Simulation summary

[DFT-PBE] NiPd (space group R-3m), In substituting for Pd, 6.25% In doping (remark: doubtful): net μ_spin per cell = 14.79 μ_B
[mBJ] Al2Mg3N4 (space group C2/c), Na substituting for Mg (12-fold site), 8.33% Na doping (remark: doubtful): net μ_spin per cell = 1 μ_B